{"compound": "wakefieldite (yttrium vanadate)", "method": "r²SCAN", "Tr(κL)/3 of the isotopically pure material at 600 K (BTE, r2SCAN functional) [W/(m·K)]": 4.61, "relative weight of four-phonon processes in the scattering of heat-conducting phonons at 600 K (r2SCAN Boltzmann transport) [%]": 15}